- gaseous FeCpEt(CO), name: carbonyl(cyclopentadienyl)(ethyl)iron: binary-encounter-Bethe (BEB) theory on Hartree-Fock orbitals with an ωB97M-V threshold (remark: not checked against measurements; a ground state's spin is unsure) total electron-impact ionization cross section at 8 eV 0.108 Å², total electron-impact ionization cross section at 10 eV 0.664 Å², total electron-impact ionization cross section at 12 eV 1.68 Å²
- gaseous Ge(vinyl)3, name: trivinylgermanium: binary-encounter-Bethe (BEB) theory on G0W0 levels//ωB97X-D3(BJ) (remark: not checked against measurements) total electron-impact ionization cross section at 8 eV 0.180 Å², total electron-impact ionization cross section at 10 eV 0.561 Å², total electron-impact ionization cross section at 12 eV 1.78 Å², total electron-impact ionization cross section at 15 eV 4.18 Å², total electron-impact ionization cross section at 20 eV 8.59 Å², total electron-impact ionization cross section at 30 eV 14.8 Å²
- gaseous SiEt, name: ethylsilicon: binary-encounter-Bethe (BEB) theory on G0W0 levels//ωB97X-D3(BJ) (remark: not checked against measurements) total electron-impact ionization cross section at 8 eV 0.206 Å², total electron-impact ionization cross section at 10 eV 0.781 Å², total electron-impact ionization cross section at 12 eV 1.55 Å², total electron-impact ionization cross section at 15 eV 2.82 Å², total electron-impact ionization cross section at 20 eV 5.27 Å², total electron-impact ionization cross section at 30 eV 8.34 Å²
- gaseous Ga(NH2)2, name: diamidogallium: binary-encounter-Bethe (BEB) theory on G0W0 levels//ωB97X-D3(BJ) (remark: not checked against measurements) total electron-impact ionization cross section at 8 eV 0.00748 Å², total electron-impact ionization cross section at 10 eV 0.285 Å², total electron-impact ionization cross section at 12 eV 0.963 Å², total electron-impact ionization cross section at 15 eV 2.02 Å², total electron-impact ionization cross section at 20 eV 3.89 Å², total electron-impact ionization cross section at 30 eV 6.41 Å²